DFT results

Task: estimate the r2SCAN+rVV10 result for MoCl5 adsorbed on a full inhibitor layer of (dimethylamino)dimethyl(3,3,3-trifluoropropyl)silane (bound by SiMe2(C2H4CF3)(NMe2) → SiC7H15NF3* + ½ H2; 2.0 per nm²) on bare Mo(110) (1.54 nm² cell) (remark: the adsorbed precursor is ionized, so this holds only at about one per cell).
Answer: d_min(Cl_molecule–H_inhibitor) 2.56 Å, height of the precursor's Mo relative to the undisturbed layer's topmost non-H atom -0.5 Å and sum of the Bader net atomic charges over the adsorbed molecule -0.87 e

Q: What does transition-state theory on HSE06-D3(BJ)//r2SCAN+rVV10 give for the reaction Ru(tmm)(CO)3 → Ru(tmm)(CO)2* + CO (Ru(tmm)(CO)3 = tricarbonyl(trimethylenemethane)ruthenium) at a full inhibitor layer of aniline (bound by aniline → C6H6N* + H*; 1.7 per nm²), less one molecule per cell, on bare amorphous HfO2 surface (1.19 nm² cell, gas at 10 Pa) (remark: not checked against measurements; one patch of a glass that a learned potential made; the reference layer relaxed to a lower form; with estimated vibrations)?
A: The log₁₀ of the net reaction rate per surface site (s⁻¹) at 150 °C, side reactions ignored is -3.9, the log₁₀ of the net reaction rate per surface site (s⁻¹) at 250 °C, side reactions ignored is -3.3 and the log₁₀ of the net reaction rate per surface site (s⁻¹) at 350 °C, side reactions ignored is -2.9.

Q: What does optB88-vdW//r2SCAN+rVV10 give for bis(ethylcyclopentadienyl)ruthenium adsorbed on a full inhibitor layer of bis(dimethylamino)dimethylsilane (bound by SiMe2(NMe2)2 → SiC6H17N2* + ½ H2; 0.7 per nm²) on bare Co(0001) (1.47 nm² cell) (remark: not checked against measurements)?
A: The adsorption energy for molecular (undissociated) adsorption, negative if favourable is -1.19 eV.

Q: What does transition-state theory on ωB97M-V//r2SCAN+rVV10 give for the reaction O-H* + Hf(MeCp)2Me(OMe) → O-Hf(MeCp)2Me* + MeOH (Hf(MeCp)2Me(OMe) = methoxo(methyl)bis(methylcyclopentadienyl)hafnium) on dehydrated amorphous SiO2 with 1.4 free OH groups per nm² and strained, exposed Si atoms (1.45 nm² cell, gas at 10 Pa) (remark: r2SCAN+rVV10 missed its lab check on sticking probabilities; one patch of a glass that a learned potential made; the slab has a lower form; with estimated vibrations)?
A: The log₁₀ of the net reaction rate per surface site (s⁻¹) at 150 °C, side reactions ignored is -6.4, the log₁₀ of the net reaction rate per surface site (s⁻¹) at 250 °C, side reactions ignored is -2.7, the log₁₀ of the net reaction rate per surface site (s⁻¹) at 350 °C, side reactions ignored is -0.4 and the log₁₀ of the net reaction rate per surface site (s⁻¹) at 450 °C, side reactions ignored is -0.7.

Task: estimate the r2SCAN+rVV10 result for the reaction O-H* + HfCl4 → O-HfCl3* + HCl at a full inhibitor layer of 3-hexyne (bound by hexyne + H* → C6H11*; 3.1 per nm²), less one molecule per cell, on TiN(111) with a full monolayer of O at the next-layer N lattice sites and 1/3 ML H bonded to O (1.62 nm² cell).
Answer: atoms-in-molecules (AIM) charge of the reacting H atom at the transition state 0.43 e, atoms-in-molecules (AIM) charge of the reacting Hf atom at the transition state 2.53 e and atoms-in-molecules (AIM) charge of the reacting Cl atom at the transition state -0.43 e

Task: estimate the transition-state theory on r2SCAN+rVV10 result for the reaction [C6H6N]* + Ir(MeCp)(chd) → MeCp* + [C6H6N]Ir(chd) (Ir(MeCp)(chd) = (1,3-cyclohexadiene)(methylcyclopentadienyl)iridium) at a full inhibitor layer of aniline (bound by aniline → C6H6N* + ½ H2; 5.4 per nm²) on clean (111) facet of Cu (1.48 nm² cell, gas at 10 Pa) (remark: not checked against measurements; a surface atom is drawn up, over an unknown barrier; an inhibitor lifts off the surface, over an unknown barrier; from a constrained structure, not a true saddle; with estimated vibrations).
Answer: log10 of the pre-exponential factor for the reaction from the adsorbed state in s⁻¹ at 250 °C 13.8 and log10 of the surface reaction rate constant relative to the adsorbed state, k in s⁻¹, T = 250 °C -22.4

Q: What does transition-state theory on optB88-vdW//r2SCAN+rVV10 give for the reaction O-H* + Ru(dmpd)2 → O-Ru(dmpd)* + Hdmpd (Ru(dmpd)2 = bis(2,4-dimethylpentadienyl)ruthenium) on amorphous Al2O3 with 7.2 OH/nm² (2.22 nm² cell, gas at 10 Pa) (remark: r2SCAN+rVV10 missed its lab check on sticking probabilities; a lower path may exist; one patch of a glass that a learned potential made; the saddle may be that of another motion; the slab has a lower form)?
A: The activation energy for reaction out of the adsorbed state from the Arrhenius equation at 250 °C is 1.18 eV, the log10 of the surface reaction rate constant relative to the adsorbed state, k in s⁻¹, T = 250 °C is 0.6, the log10 of the reverse rate constant in s⁻¹ at 250 °C is 8.2 and the decadic logarithm of the reaction probability per incident molecule at 250 °C is -5.8.

Task: estimate the transition-state theory on r2SCAN+rVV10 result for the reaction [C2H3O2]* + MoO2(acac)2 → acac* + [C2H3O2]MoO2(acac)* (MoO2(acac)2 = bis(acetylacetonato)dioxomolybdenum) at a full inhibitor layer of acetic acid (bound by AcOH → C2H3O2* + ½ H2; 7.4 per nm²), less one molecule per cell, on clean (110) facet of W (1.48 nm² cell, gas at 10 Pa) (remark: not checked against measurements; from a constrained structure, not a true saddle; its electronic state is in doubt; with estimated vibrations).
Answer: log10 of the pre-exponential factor for the reaction from the adsorbed state in s⁻¹ at 250 °C 8.8 and log10 of the surface reaction rate constant relative to the adsorbed state, k in s⁻¹, T = 250 °C -53.2

Task: estimate the transition-state theory on optB88-vdW//r2SCAN+rVV10 result for the reaction Ru(tmm)(CO)3 → C7H5O3Ru* + H* (by C-H scission; Ru(tmm)(CO)3 = tricarbonyl(trimethylenemethane)ruthenium) at a full inhibitor layer of dichlorodimethylsilane (bound by SiMe2Cl2 → SiC2H5Cl2* + ½ H2; 2.5 per nm²) on clean (0001) facet of Ru (1.57 nm² cell, gas at 10 Pa) (remark: not checked against measurements; a higher saddle may lie on the way; an unconfirmed saddle; may include the layer's own decomposition; other bonds change too; the true top may be higher; with estimated vibrations).
Answer: decadic logarithm of the reaction probability per incident molecule at 250 °C 0.0

Q: What does transition-state theory on r2SCAN+rVV10 give for the reaction N-H* + Ru(EtCp)(NC4H4) → N-Ru(EtCp)* + pyrrole (Ru(EtCp)(NC4H4) = (ethylcyclopentadienyl)(pyrrolyl)ruthenium) on non-crystalline Si3N4 with 4.3 surface NH2 and 4.3 surface NH per square nanometer (1.16 nm² cell, gas at 10 Pa) (remark: this method missed its lab check on sticking probabilities; an upper limit; its edge-sharing tetrahedra may be unusually reactive; one patch of a glass that a learned potential made; the slab has a lower form)?
A: The log₁₀ of the net reaction rate per surface site (s⁻¹) at 150 °C, side reactions ignored is -5.6, the log₁₀ of the net reaction rate per surface site (s⁻¹) at 250 °C, side reactions ignored is -4.8, the log₁₀ of the net reaction rate per surface site (s⁻¹) at 350 °C, side reactions ignored is -4.2 and the log₁₀ of the net reaction rate per surface site (s⁻¹) at 450 °C, side reactions ignored is -3.8.